crystal & case & functional & remark & Co-C distance in the transition state (breaking bond) [Å] & O-H distance in the transition state (forming bond) [Å] & magnitude of the transition state's imaginary frequency (rigid slab) [cm-1] & net Bader charge on the adsorbate in the transition state [e] & zero-point correction to the forward barrier [eV] \\
\hline
reaction Co(acac)* + H* → Co* + Hacac* on Co/Si-terminated CoSi2(110) & Hacac: acetylacetone (enol), acac: acetylacetonate & rev-vdW-DF2 & the saddle is only one stage's, and another may be higher; DFT didn't follow the whole path & 2.09 & 1.34 & 1249 & -1.46 & -0.08 \\